Calculated properties

| Crystal | Space group | System | Functional | Remark | ¹⁷O Fermi contact term [MHz] | ¹⁷O axial hyperfine parameter b with A∥ = a + 2b [MHz] | ¹⁷O quadrupolar coupling constant C$_{Q}$ [MHz] | Atomic spin population (Voronoi partitioning) [electrons] |
|---|---|---|---|---|---|---|---|---|
| alpha-quartz SiO$_{2}$ | P3$_{2}$21, trigonal | substitutional carbon on the silicon site next to interstitial oxygen ($\mathrm{C_{Si}}$–$\mathrm{O_{i}}$), charge -1, spin 1/2, about C1 symmetry, nucleus: O with 1 C at 1.32 Å and 1 Si at 1.84 Å, part of the defect, 2.17 Å from the atom with the most spin | PBEsol on HSE06 geometries | this charge is never the stable one | -21.8 | -35.9 | -8.98 | 0.200 |
| monoclinic HfO2 | P21/c | Ti on Hf's site next to a vacancy of O, charge +1, spin 1/2, on the O site with 3 Hf at a mean 2.08 Å, about C1 symmetry, nucleus: O with 1 Ti at 2.02 Å and 3 Hf at 2.14 to 2.23 Å, 2.02 Å from the atom with the most spin | DD-PBE0 on HSE06 geometries | - | -1.01 | -2.90 | -0.72 | 0.017 |